First-principles data

When LiAuF6 (lithium hexafluoroaurate) (space group R-3) is calculated with HSE06 with spin-orbit coupling, the HSE06 direct–fundamental gap difference including SOC is 0.01 eV and the spin–orbit lowering of the HSE06 gap E_g is -0.01 eV. When PdNiO4 (space group P2/c) is calculated with HSE06 with spin-orbit coupling, the HSE06 direct–fundamental gap difference including SOC is 0.11 eV and the spin–orbit lowering of the HSE06 gap E_g is 0.00 eV. When CuAgO2 (space group C2/m) is calculated with HSE06 with spin-orbit coupling, the HSE06 direct–fundamental gap difference including SOC is 0.37 eV. When WMgO3 (space group P-1) is calculated with HSE06 with spin-orbit coupling, the HSE06 direct–fundamental gap difference including SOC is 0.07 eV and the spin–orbit lowering of the HSE06 gap E_g is -0.04 eV. When NbO2Br (niobium dioxide bromide) (space group P21/m) is calculated with HSE06 with spin-orbit coupling, the HSE06 direct–fundamental gap difference including SOC is 0.10 eV and the spin–orbit lowering of the HSE06 gap E_g is 0.02 eV. We ran HSE06 with spin-orbit coupling on Ta6HfMg2O11 (space group P-3m1) and found that its HSE06 direct–fundamental gap difference including SOC is 0.00 eV and its spin–orbit lowering of the HSE06 gap E_g is 0.07 eV.